Cs3LuH6 (cesium lutetium hydride) in P21/c, No. 14, (11-1) surface plane | HSE06, as a correction to r2SCAN (remark: about 1.1 eV more on a face of like energy) | EA (HSE06) 0.36 eV | HSE06 ionisation potential (IP) for the lowest-energy facet 4.20 eV
LuBi3O6 (lutetium bismuth oxide) in R-3, No. 148, (10-10) surface plane | HSE06, as a correction to r2SCAN (remark: a learned potential puts a cut that couldn't be used 0.12 J/m² lower) | EA (HSE06) 1.88 eV | HSE06 ionisation potential (IP) for the lowest-energy facet 5.49 eV
Li2Cs2SeS in C2/m, No. 12, (100) surface plane | HSE06, as a correction to r2SCAN (remark: the crystal distorts in a learned potential) | EA (HSE06) 2.36 eV | HSE06 ionisation potential (IP) for the lowest-energy facet 4.87 eV
K3DyAs2O8 in P-3m1, No. 164, (0001) surface plane | HSE06, as a correction to r2SCAN (remark: the crystal distorts in a learned potential; 4f levels left out) | EA (HSE06) 1.38 eV | HSE06 ionisation potential (IP) for the lowest-energy facet 7.13 eV